Simulation summary

Q: What does harmonic transition-state theory on r2SCAN+rVV10//rev-vdW-DF2 give for the reaction SiH2Cl2* → SiH2Cl* + Cl* on Ni/Si-terminated NiSi(111) precovered with 8.6 CO per nm² (1.16 nm² cell) (remark: the same calculation in rev-vdW-DF2 missed its lab check on clean surfaces' barriers; the surface itself rearranges; the layer rearranges into a higher form than its reference, and a lower one may exist; the barrier may be too high, as the path starts above the reactants' lowest state)?
A: The base-10 logarithm of the per-site reverse rate constant in s⁻¹ at 300 °C and unit coverages is -15.4.

Q: What does harmonic transition-state theory on RPBE//rev-vdW-DF2 give for the reaction Rh(C2H4)2(Cp)* → Rh(C2H4)(Cp)* + C2H4* on Rh(111) (remark: an adsorbate's ring lies on the surface, and has nearly left its metal; a lower path, on which other bonds change too, may exist)?
A: The base-10 logarithm of the per-site reverse rate constant in s⁻¹ at 300 °C and unit coverages is -6.4.

Q: What does harmonic transition-state theory on RPBE//rev-vdW-DF2 give for SiH(ads) → H(ads) + Si(ads) on Ru(0001) at 11.8 nm⁻² F precoverage (slab cell with a surface area of 1.02 nm²) (remark: only an estimate, as no saddle converged)?
A: The base-10 logarithm of the per-site reverse rate constant in s⁻¹ at 300 °C and unit coverages is 5.6.

Q: What does harmonic transition-state theory on RPBE//rev-vdW-DF2 give for NH3* + O* → NH2* + OH* on HfN(100) (Hf/N termination)?
A: The base-10 logarithm of the per-site reverse rate constant in s⁻¹ at 300 °C and unit coverages is 9.2.

Task: estimate the harmonic transition-state theory on optB88-vdW//rev-vdW-DF2 result for Al(CH2CHCH2)I2* dissociation to AlI2* + CH2CHCH2* on NiAl(100)-Al (remark: the same calculation in rev-vdW-DF2 missed its lab check on barriers; an adsorbate has partly split).
Answer: base-10 logarithm of the per-site reverse rate constant in s⁻¹ at 300 °C and unit coverages 5.4

Q: What does harmonic transition-state theory on r2SCAN+rVV10//rev-vdW-DF2 give for the elementary step Mo(NH2)(HI)I3* → Mo(NH2)I3* + HI* on the Mo/N termination of β-Mo2N(001) (remark: the same calculation in rev-vdW-DF2 missed its lab check on barriers; the program warned about an electronic state; close to its periodic image, so may depend on the cell's size; may include the slab's own magnetism; only an estimate, as no saddle converged)?
A: The base-10 logarithm of the per-site reverse rate constant in s⁻¹ at 300 °C and unit coverages is 8.1.

Task: estimate the harmonic transition-state theory on rev-vdW-DF2 result for the reaction H2O2* → 2 OH* on Mo(110) precovered with 10.7 O per nm² (1.12 nm² cell) (remark: this method missed its lab check on clean surfaces' barriers; the layer has a lower arrangement that the search missed; no saddle, as the path falls straight to the products).
Answer: base-10 logarithm of the per-site reverse rate constant in s⁻¹ at 300 °C and unit coverages -30.8

Q: What does harmonic transition-state theory on r2SCAN+rVV10//rev-vdW-DF2 give for the conversion of adsorbed PtF6 and adsorbed zinc into adsorbed PtF5 and adsorbed ZnF on Pt(111) (remark: the same calculation in rev-vdW-DF2 missed its lab check on barriers; a lower minimum than the products' lies just after the saddle; no saddle was found on the path)?
A: The base-10 logarithm of the per-site reverse rate constant in s⁻¹ at 300 °C and unit coverages is -1.8.